First-principles data

Formula & Space group & System & Functional & Remark & Result \\
\hline
V2N & P-31m & dissolved Ir, rich limits set by the pure elements or spontaneous vacancies, ignoring other compounds & r²SCAN & this method missed its lab check & equilibrium activation energy for diffusion by the V vacancy mechanism, relative to its most stable site (V-rich limit) 4.86 eV; equilibrium E$_{a}$ for V-vacancy-assisted diffusion from the ground-state site, N-rich 3.22 eV \\
VN & P-6m2 & dissolved Be, rich limits set by the pure elements or spontaneous vacancies, ignoring other compounds & PBEsol on r2SCAN geometries & the same calculation in r2SCAN missed its lab check; a structure wasn't relaxed in its final electronic state; this route is in doubt & equilibrium activation energy for diffusion by the V vacancy mechanism, relative to its most stable site (V-rich limit) 8.01 eV; equilibrium E$_{a}$ for N-vacancy-assisted diffusion from the ground-state site, V-rich 5.13 eV; equilibrium E$_{a}$ for V-vacancy-assisted diffusion from the ground-state site, N-rich 3.62 eV; equilibrium activation energy Q for diffusion via N vacancies in the N-rich limit, measured from its lowest-energy site 11.76 eV \\